Computed values

single Cr atom adsorbed at a close-packed step of Al(100) | RPBE (remark: the same calculation in r2SCAN+rVV10 missed its lab check on metal adatoms) | atomic adsorption energy at the ascending step edge, relative to the free atom (negative if bound): -2.564 eV
single Mo adatom at a B step (with a triangular microfacet) of fcc Co(111) | r2SCAN+rVV10 (remark: this method missed its lab check on metal adatoms; the adatom is metastable, as it's lower once it enters or rearranges the surface; functionals disagree on its spin) | atomic adsorption energy at the ascending step edge, relative to the free atom (negative if bound): -4.158 eV